Simulation summary

[rev-vdW-DF2] Au₂P₂Se₃S [P1, #1] (remark: doubtful: it includes the strain energy of another functional's geometry): heat of formation = -0.03 eV per atom
[PBEsol] Re₄S₄Te₃Se [R3m, #160]: heat of formation = -0.45 eV per atom
[PET-OMat-S (machine-learned potential)] Sc4Ti2MgZnN2 [I4/mmm]: heat of formation = -0.85 eV per atom
[WC] ordered Cd₀.₇₅Hg₀.₂₅S [P4̄3m, #215]: heat of formation = -0.52 eV per atom